Simulation summary

With PBEsol+D3(BJ), we obtain for Mg2S7Zn5 (R3m) an average volume per atom of 20.0 Å³/atom.
Calculations on Hf2Se8SnZr (P3m1) with rVV10 (remark: doubtful: the gap is so narrow that the bands may be inverted) yield an average electron effective mass of 0.50 m_e.
Calculations on C4Nb2VW (Cm) with PBEsol (remark: without LO-TO splitting) yield an ω_max(Γ) of 696 1/cm.
Calculations on Sc3ZnO (P63/m) with MACE-MPA-0 (machine-learned potential) yield a formation energy per atom of -1.40 eV atom⁻¹.
With r²SCAN+SOC, we obtain for Cs3FH2 (Immm) an average volume per atom of 30.2 Å³/atom.
With HSE12, we obtain for TiPtPd2 (P4/mmm) a calculated band gap of 0.00 eV.
Calculations on Ga3NSb2 (I-4m2) with LDA (remark: without LO-TO splitting) yield an ω_max(Γ) of 366 1/cm.
With PBEsol+D3(BJ), we obtain for Mg2S3SeZn2 (Pm) (-0.8% [010] uniaxial strain) an average volume per atom of 21.0 Å³/atom.
With r2SCAN, we obtain for GeNSc2Ti (P4/mmm) an average volume per atom of 15.5 Å³/atom.
Calculations on GeSi2 (I-4m2) (-1.2% [001] uniaxial strain) with r2SCAN yield an energy relative to the unstrained structure of 1.201 meV atom⁻¹ and a uniaxial tensile stress (negative in compression) of -1.474 GPa.
Calculations on RePd8 (I4/mmm) with MACE-MPA-0 (machine-learned potential) (remark: without LO-TO splitting) yield an ω_max(Γ) of 194 1/cm.
Calculations on LiNaRaSe4Sn (I-4) (+2.4% [001] uniaxial strain) with r2SCAN (remark: without LO-TO splitting) yield an ω_max(Γ) of 317 1/cm.